Calculated properties

| Formula | System | Theory | Remark | Result |
|---|---|---|---|---|
| reaction Ru(acac)2(CO)2* → Ru(CH3C(O)CHC(CH2)O)(acac)(CO)2* + H* on Ru(0001) | acac: acetylacetonate | rev-vdW-DF2 | - | C-H distance in the transition state (breaking bond) 1.41 Å; magnitude of the transition state's imaginary frequency (rigid slab) 721 cm-1; net Bader charge on the adsorbate in the transition state -0.99 e; zero-point correction to the forward barrier -0.09 eV |
| electron-attachment-induced fragmentation of vapor-phase LaOCl into LaO⁻ and neutral Cl | - | B2GP-PLYP-D3(BJ)//ωB97X-D3(BJ) | not checked against measurements | thermochemical threshold energy at 0 K 3.95 eV |